trigonal ordered Cd₀.₅Zn₀.₅O (space group P3m1, No. 156), [0001] axis strained uniaxially by -2%
functional: SevenNet-l3i5 (machine-learned potential)
remark: without LO-TO splitting
top zone-centre optical mode: 525 cm-1

Al2PSb (space group R3m)
functional: PET-OMat-S (machine-learned potential)
remark: without LO-TO splitting
top zone-centre optical mode: 405 cm-1

In3ScN4 (space group P3m1)
functional: LDA
remark: without LO-TO splitting
top zone-centre optical mode: 632 cm-1

orthorhombic GaTlPAs (space group Pmm2, No. 25)
functional: AM05
remark: without LO-TO splitting
top zone-centre optical mode: 310 cm-1

orthorhombic Al₆NbTi (space group Cmmm, No. 65)
functional: optB88-vdW
remark: without LO-TO splitting
top zone-centre optical mode: 370 cm-1

tetragonal Sn₂CGe (space group P4̄m2, No. 115), under an applied pressure of 3 GPa
functional: PET-OMAD-S (machine-learned potential)
remark: without LO-TO splitting
top zone-centre optical mode: 505 cm-1

tetragonal ZrFe₂BaO₆ (space group P4/mmm, No. 123)
functional: PET-OMat-S (machine-learned potential)
remark: without LO-TO splitting
top zone-centre optical mode: 773 cm-1

cubic PbKCl₃ (space group Pm3̄m, No. 221)
functional: vdW-DF-cx
remark: without LO-TO splitting
top zone-centre optical mode: 187 cm-1

tetragonal AlIn₂Sb₃ (space group I4̄m2, No. 119)
functional: GGA-PBE
remark: without LO-TO splitting
top zone-centre optical mode: 295 cm-1

trigonal AgNi₂Co₃ (space group P3̄m1, No. 164)
functional: EAM (force field)
remark: without LO-TO splitting
top zone-centre optical mode: 302 cm-1

trigonal Sr₂GeTiO₆ (space group P3̄m1, No. 164)
functional: GGA-PBEsol
remark: without LO-TO splitting
top zone-centre optical mode: 674 cm-1

CuZnAs (space group F-43m)
functional: GGA-PBEsol
remark: without LO-TO splitting
top zone-centre optical mode: 166 cm-1

monoclinic Zn₅MgTe₆ (space group Cm, No. 8)
functional: MACE-MPA-0 (machine-learned potential)
remark: without LO-TO splitting
top zone-centre optical mode: 254 cm-1

MoTe2, sheet, +1.2% uniaxial strain along a shortest lattice vector
functional: GGA-PBEsol
remark: without LO-TO splitting
top zone-centre optical mode: 296 cm-1

L21 Zn₂AgAu, +0.8% (001) biaxial strain
functional: SevenNet-l3i5 (machine-learned potential)
remark: without LO-TO splitting
top zone-centre optical mode: 140 cm-1

hexagonal W₂TaN₃ (space group P6̄2c, No. 190)
functional: MACE-MPA-0 (machine-learned potential)
remark: without LO-TO splitting
top zone-centre optical mode: 522 cm-1